{"formula": "Al₄Pd₅Sc", "sg": "P4/mmm", "xc": "PET-OMat-S (machine-learned potential)", "lowest optical phonon at the zone centre (negative if imaginary) [cm⁻¹]": 55.47}
{"formula": "ordered In₀.₈Al₀.₂P₀.₈As₀.₂", "sg": "Imm2", "case": "-1.5% biaxial strain parallel to (010)", "xc": "PET-OMAD-S (machine-learned potential)", "lowest optical phonon at the zone centre (negative if imaginary) [cm⁻¹]": 48.18}